Calculated properties

Crystal	Symmetry	Case	Method	Remark	Result
Si(100)-(2×1), with one H on each dimer atom	-	C atom (in C2HF3O2; bonded to 3 F and C) of reacted CF3COOH (inserted into a surface Si-Si bond), coverage 0.85 per nm²	r²SCAN on r²SCAN+rVV10 geometries	other products may be lower; less sure, as electrons probably drifted into a level that the hole pulls down	C Bader charge (core-hole state, incl. hole charge) 0.90 e; adsorbate's uptake of Bader electrons in response to core ionisation (overstates the charge transfer) 0.23
the gas-phase dissociation GaBrI⁻ → GaBr⁻ + I	-	-	ωB97M-V//ωB97X-D3(BJ)	not checked against measurements	D(0 K) 3.72 eV
vacancy-compensated ZrO$_2$:Y (space group Pca21, 6.25 at.% Y on a cation basis, 1.56% of O sites empty, dopants filling neighboring cation planes ⊥ c in turn)	-	Zr$_{30}$Y$_2$O$_{63}$ cell at its equilibrium lattice parameters	r²SCAN+rVV10	-	CN_eff(Y) 6.6; average bond length of Y 2.273 Å; CN_eff(Zr) 6.6; average bond length of Zr 2.144 Å; CN_eff(O) 3.4; average bond length of O 2.149 Å
interstitial O in amorphous InGaZnO4 (cooled at 3 K/ps)	-	at a site where it rests at charge 0 as a peroxide ion, with O bonded to Zn at 1.97 Å, Ga at 2.11 Å, In at 2.29 Å, and O bonded to Zn at 2.08 Å, Zn at 2.14 Å	r²SCAN	a learned potential made the glass; not checked against measurements, and a related check on crystals missed; one site in one model; includes a lasting rearrangement of the glass	transition level (2−/0) above E$_v$ 0.63 eV
amorphous HfO$_2$ film surface with an areal OH density of 6.7/nm²	-	reaction O-H* + Hf(MeCp)2Me(OMe) → O-Hf(MeCp)2(OMe)* + CH4 (Hf(MeCp)2Me(OMe) = methoxo(methyl)bis(methylcyclopentadienyl)hafnium), 1.19 nm² supercell	ωB97M-V//r²SCAN+rVV10	r2SCAN+rVV10 missed its lab check on barriers; a lower path may exist; one patch of a glass that a learned potential made	E$_{TS}$ − E$_{IS}$, with the adsorbed state as initial state (IS) 1.17 eV; E$_{TS}$ relative to the separated reactants -0.49 eV
amorphous Al2O3 with 7.2 OH per nm²	-	reaction O-H* + Hf(NEtMe)4 → O-Hf(NEtMe)3* + HNEtMe (Hf(NEtMe)4 = tetrakis(ethylmethylamido)hafnium), 2.22 nm² cell	optB88-vdW//r²SCAN+rVV10	not checked against measurements; one patch of a glass that a learned potential made; the slab has a lower form	reaction energy from the separated reactants to the adsorbed products -2.07 eV; ΔE, separated reactants → separated products -1.89 eV; energy of desorption of the volatile product 0.17 eV
the reaction Ti(CH3)* + H* → Ti* + CH4* on Si-terminated TiSi(210) (axes b < c < a)	-	-	r²SCAN+rVV10//rev-vdW-DF2	the same calculation in rev-vdW-DF2 missed its lab check; the saddle is only one stage's, and another may be higher; DFT didn't follow the whole path	barrier height from the separately adsorbed reactants 0.65 eV
Si(NHSiH$_3$)$_2$F-NHSiH$_3$ + HF reaction in water (Si–N bond breaking, silicon nitride cluster model)	-	microsolvated by 3 extra waters, 1 mol/L etchant, associative route	r²SCAN-D4/SMD//B3LYP-D4	this method missed its lab check; ωB97M-V's Si-N barriers are far below those from measured etch rates	ΔG‡(25 °C, largest rise from reactants or any earlier minimum) 41.3 kJ/mol; per-bond log10 TST rate (rate in s⁻¹) for 1 M etchant at T = 25 °C 5.5
hydroxylated m-ZrO$_2$(-111) with 4.5 bridging OH/nm²	-	reaction O-H* + Ru(EtCp)2 → O-Ru(EtCp)* + EtCpH (Ru(EtCp)2 = bis(ethylcyclopentadienyl)ruthenium) at a full inhibitor layer of butylphosphonic acid (bound by BuPO3H2 + OH* → PC4H10O3* + H2O; 4.5 per nm²), less one molecule per cell,, 1.33 nm² supercell	ωB97M-V//r²SCAN+rVV10	not checked against measurements; from a constrained structure, not a true saddle; the reference layer relaxed to a lower form	E$_{TS}$ relative to the separated reactants 4.50 eV; E$_{TS}$ − E$_{IS}$, with the adsorbed state as initial state (IS) 5.62 eV; shift of the transition-state energy by the inhibitor, inhibited less uninhibited surface, each at its best site 3.49 eV
wurtzite Al$_{0.75}$Sc$_{0.25}$N co-doped with Zn on 4.17% of cation sites and O on 4.17% of anion sites	-	zero external stress, random alloy modelled by one Al$_{34}$Sc$_{12}$Zn$_2$N$_{46}$O$_2$ SQS	r²SCAN+rVV10	-	volume per cation site 22.54 Å^3; lattice parameter ratio c/a 1.558; ⟨u⟩ 0.3896
H$_2$PO$_4$⁻-promoted hydrolytic scission of the Si–N bond of the Si3N4 model cluster Si(NH$_2$)$_3$-NHSiH$_3$ in water	-	with 3 extra explicit water molecules and 1 M etchant, via an associative route other than the lowest route identified	PBE0-D3(BJ)/SMD//B3LYP-D4	this method missed its lab check; ωB97M-V's Si-N barriers are far below those from measured etch rates	ΔG‡(25 °C, largest rise from reactants or any earlier minimum) 40.9 kJ/mol
the gas-phase reaction TiCl3(NEtMe) → TiHCl3 + MeN=CHMe	-	-	CCSD(T)//PBE0-D3(BJ)	not checked against measurements; the saddle lies below the separated products	enthalpy of activation at 298 K (one step) 205.4 kJ/mol
the gas-phase reaction Si(SiH3)(OMe)3 → Si(OMe)3 + SiH3	-	-	PBE0-D3(BJ)	-	Si-Si distance to the leaving ligand in the reactant 2.338 Å; summed Wiberg-Mayer bond order to the departing ligand 0.88; relaxed force constant of the bond that breaks 172 N/m; D$_e$ to unrelaxed fragments 336 kJ/mol
clean (001) surface of C54-TiSi$_2$	-	reaction H2 → H* + H*, 1.57 nm² supercell	r²SCAN+rVV10	the slab has a lower form	Bader charge on the reacting Ti atom in the transition state 1.35 e
Ge-substituted Pca2₁ Hf$_{0.25}$Zr$_{0.75}$O$_2$, 6.25% of cation sites	-	σ = 0, one Zr$_{23}$Hf$_7$Ge$_2$O$_{64}$ SQS supercell, coherent polarization reversal with polar/spacer layer exchange	r²SCAN	the same calculation in r2SCAN+rVV10 missed its lab check; another path to the same state is lower; real films switch at far lower fields	theoretical intrinsic coercivity from the steepest slope of the polarization-reversal path, forward 7.9 MV/cm; intrinsic coercive field from the maximum slope of the switching path, backward 8.2 MV/cm
C–H bond scission of adsorbed CH to C* and H* on Rh(211)	-	-	RPBE//rev-vdW-DF2	-	forward activation barrier from the adsorbed reactant 0.77 eV
amorphous phase of In-Ga-Zn-O with 4:1:1 cation stoichiometry	-	In atom (with a share of the trapped electrons; neighbours O at 2.10, 2.11, 2.11, 2.15 and 2.53 Å; nearest metal In at 2.88 Å; 6.21 Å from the defect) at interstitial H (charge -1; as a hydroxyl; nearest metals Zn at 2.2 Å, In at 2.4 Å, In at 2.6 Å, Ga at 2.7 Å and Zn at 3.2 Å)	r²SCAN ΔSCF	not checked against measurements; a learned potential made the glass; the structure isn't a minimum in HSE06; metals trap two of the electrons, and in HSE06 such forms are almost never as stable as charge +1; includes a lasting rearrangement of the glass; without the cell's charged background, about 0.2 eV higher per unit of positive charge	indium 3d core-level binding energy minus its mean value in the film without defects -0.35 eV
HCl-mediated Ge–O bond scission in the GeO$_2$ model cluster GeCl(OH)$_2$-OGeH$_3$ in water	-	explicit solvation by 3 extra waters, 1 molar etchant in preassociated form, associative channel	ωB97M-V/C-PCM//B3LYP-D4	this method missed its lab check; the change with temperature is unreliable	decadic logarithm of the Eyring–Polanyi rate per bond in s⁻¹ at 80 °C with the pre-formed etchant complex at 1 mol dm⁻³ 7.0
gaseous MnS⁻	-	anion of: manganese monosulfide	ωB97M-V//ωB97X-D3(BJ)	a ground state's spin is unsure	spin multiplicity of the ground state 7
the gas-phase ion-pair formation e⁻ + TaOF2 → TaF2⁺ + O⁻ + e⁻	-	-	B2GP-PLYP-D3(BJ)//ωB97X-D3(BJ)	not checked against measurements	0 K thermochemical limit for the reaction 14.81 eV
4H-SiC	P6$_3$mc	C-site N neighboring a F interstitial, 4H, k site of the C sublattice, charge state +1 with S = 1/2, near-Cs symmetry	r²SCAN on HSE06 geometries	this charge is never the stable one	integrated spin density summed over all C sites 0.28 electrons; integrated spin density summed over all F sites 0.08 electrons; integrated spin density summed over all N sites 0.61 electrons; integrated spin density summed over all Si sites 0.03 electrons
Li and Al co-doped wurtzite ZnO (16.7% and 16.7% of cation sites, respectively)	-	zero external stress, random alloy modelled by one Zn$_{32}$Li$_8$Al$_8$O$_{48}$ SQS	r²SCAN+rVV10	not checked against measurements	piezoelectrically stiffened longitudinal sound velocity along the c axis 6.46 km s⁻¹
4H-SiC (P63mc) with Te on 6.25% of the Si sites (3.0×10²¹ cm⁻³)	-	periodic array of neutral dopants, site beside 4 C (quasi-cubic), at the undoped r2SCAN lattice, site symmetry m, no spin-orbit coupling	HSE06 on r²SCAN geometries	not checked against measurements	calculated E$_g$ (undoped host) 3.137 eV
gas-phase dissociation RuCpCl⁻ → RuCp⁻ + Cl	-	-	ωB97M-V//ωB97X-D3(BJ)	not checked against measurements; a ground state's spin is unsure	D(0 K) 5.24 eV
amorphous Ta$_2$O$_5$ film surface with an areal OH density of 4.7/nm²	-	reaction O-H* + HfCl4 → O-HfCl3* + HCl at a full inhibitor layer of butanethiol (bound by BuSH + OH* → C4H9S* + H2O; 3.1 per nm²), less one molecule per cell,, 1.27 nm² supercell	rev-vdW-DF2//r²SCAN+rVV10	not checked against measurements; one patch of a glass that a learned potential made; the separated products may be too high; the slab has a lower form	ΔE, separated reactants → separated products -0.62 eV
oxygen vacancy in amorphous In–Ga–O (In:Ga = 3:1)	-	180-atom model no. 4	HSE06	a learned potential made the glass; not checked against measurements; the highest saddle's energy is only estimated; corrected for the glass's own relaxation; a lower path may be missing	percolation threshold energy for long-range hopping above the most stable site, charge state +2 1.08 eV
reaction CH$_3$* + O* → CH$_2$* + OH* on the Ir(211) surface	-	-	optB88-vdW//rev-vdW-DF2	not checked against measurements	energy change of the surface reaction, each species adsorbed on its own -0.16 eV
HBr/α-cristobalite SiO$_2$(101) with 4.9 Si–CH$_3$ nm⁻²	-	intact molecule, surface coverage 0.61 nm^-2	rev-vdW-DF2//r²SCAN+rVV10	not checked against measurements	energy of adsorption, negative when adsorption is favorable -0.28 eV
clean Ge(001)-2x1 with its in-plane lattice constant changed by +1.5%	-	reaction AsH3(g) → AsH2* + H* (dissociative adsorption) at the two atoms of one dimer (bare Ge and bare Ge), 2.64 nm² surface cell	HSE06-D3(BJ)//r²SCAN+rVV10	r2SCAN+rVV10 missed its lab check on barriers	surface reaction barrier from the adsorbed reactant, E$_{act}$ 0.76 eV; E$_{TS}$ relative to separated reactants -0.19 eV; E$_a$,rev 1.65 eV
amorphous phase of In-Ga-Zn-O with 5:1:6 cation stoichiometry	-	O atom (bonded to 3 In and 1 Zn at 2.04 to 2.25 Å), defect-free, melt-quenched sample 2	r²SCAN	such values missed their lab check; a learned potential made the glass	nuclear quadrupole coupling constant C_Q of ¹⁷O -2.25 MHz; asymmetry η$_Q$ of the quadrupole coupling tensor 0.27
rutile TiO$_2$ with 2 Y_Ti and 1 V_O per 8-f.u. cell	-	RuO$_2$-clamped (110) epitaxial film, most stable arrangement identified, space group Cm, ideal rutile axis convention with a ≤ b	r²SCAN+rVV10	not checked against measurements; the rutile cell is partly reconstructed; for one orientation of the dopants	a 4.610 Å; b-axis lattice constant 4.873 Å; cell length c 3.112 Å; cell volume divided by the number of formula units 34.21 Å^3; max. cell-angle deviation from 90° 11.9 °
Sc-doped polar orthorhombic HfO$_2$ (Pca2₁) with Sc on 6.25% of cation sites and charge-compensating vacancies on 1.56% of O sites	-	(001) film, equibiaxial strain -3%, one SQS realization, cell contents Hf$_{30}$Sc$_2$O$_{63}$	r²SCAN	not checked against measurements	lattice constant a 5.083 Å; b lattice parameter 4.879 Å; c-axis length 5.172 Å